DFT-r2SCAN predicts that an O atom (bonded to 2 In and 2 Zn; 3.16 Å from the defect) at an O vacancy holding one H (charge +1; as H on metal; the missing O was bonded to 1 In, 1 Ga and 1 Zn; nearest metals Ga at 2.0 Å, In at 2.1 Å, Zn at 2.7 Å, In at 3.1 Å and Ga at 3.4 Å) in amorphous InGaZnO$_{4}$ cooled from the melt at 270 K/ps (remark: not checked against measurements; a learned potential made the glass; without the cell's charged background, about 0.2 eV higher per unit of positive charge; with the core hole its sign may differ) has an initial-state contribution to the O 1s binding energy shift from the average over O atoms in the defect-free film of 0.36 eV and an initial-state O 1s core-level shift (CLS) from the same atom's binding energy in the pristine structure of 0.31 eV.